{"compound": "W(110) surface with a (2×1) half layer of O in threefold sites versus amorphous SiO2 having 4.1 OH per nm²", "system": "initial uptake of Mo(CO)6 with no inhibitor, precursor partial pressure 10 Pa", "method": "transition-state theory on rev-vdW-DF2//r2SCAN+rVV10 (no better than guessing on published processes)", "remark": "this method missed its lab check on sticking probabilities; first steps on ideal surfaces, not a film's selectivity; one patch of a glass that a learned potential made; the limits are for a further step that takes 1 s or no time; the slab has a lower form; this approach missed its lab check on selectivity", "lower bound on log10[r(O/W)/r(SiO2)] at 150 °C": 3.9, "lower bound on log10[r(O/W)/r(SiO2)] at 250 °C": 0.4, "lower bound on log10[r(O/W)/r(SiO2)] at 350 °C": -1.9, "upper bound of log₁₀(rA/rB) with A = O-covered W and B = SiO2 at 150 °C": 9.8, "upper bound of log₁₀(rA/rB) with A = O-covered W and B = SiO2 at 250 °C": 7.5, "upper bound of log₁₀(rA/rB) with A = O-covered W and B = SiO2 at 350 °C": 6.0}